Computed values

Task: estimate the N12 result for CdSc2S4 (No. 111) (keeping the CdAl2S4 lattice).
Answer: lowest optical phonon at the zone centre (negative if imaginary) 56.62 cm⁻¹, mean electronic relative permittivity 6.029, long-wavelength refractive index (mean over directions) 2.455 and birefringence (extraordinary less ordinary index) 0.000

Q: What does r2SCAN give for Sc3C2 (R-3m)?
A: The energy of formation is -0.65 eV/atom.

Q: What does HISS+SOC give for Cs2KRhCl6 (Fm-3m)?
A: The calculated smallest direct gap is 4.269 eV.

Task: estimate the MACE-MPA-0 (machine-learned potential) result for Mg2CdZn3Te6 (P3m1).
Answer: lowest optical phonon at the zone centre (negative if imaginary) -35.93 cm⁻¹